DFT results

When the −2.5% strained C-terminated 3C-SiC(111) surface functionalized with ⅔ CN and ⅓ P is calculated with LDA (remark: counted from the hydrogen-terminated face), the added surface stress is -4.93 N/m.

When a slab of Si(111) (surface site fractions ⅔ H and ⅓ F, lattice strain −1%) is calculated with LDA (remark: counted from the hydrogen-terminated face), the added surface stress is -0.0805 N/m.